NbWMo4 (space group Cmm2, orthorhombic), (100) slab, film thickness 7.9 Å by HISS → calculated band-gap energy 0.00 eV
Ba2Au2Sn (space group Immm, orthorhombic), (010) slab, film thickness 12.8 Å by r²SCAN+SOC → calculated band-gap energy 0.00 eV
Y5Cu4Ga (space group P4/mmm), (110) surface, 7.3 Å film by GGA-PBEsol → calculated band-gap energy 0.00 eV
Mg2Zn3SSe4 (space group P1, triclinic) by DFT-LDA → calculated band-gap energy 1.96 eV